First-principles data

GaP:Cd (F-43m, N_Cd = 7.7×10²⁰ cm⁻³, 3.12% of Ga sites), periodic doping, neutral charge state, lattice vectors held at pristine r2SCAN values, -43m symmetry at the dopant; r2SCAN meta-GGA (remark: not checked against measurements); mean nearest-neighbor distance of Cd 2.489 Å; displacement of Cd from the lattice site 0.00 Å; mean nearest-neighbor distance of the replaced atom in the undoped host 2.361 Å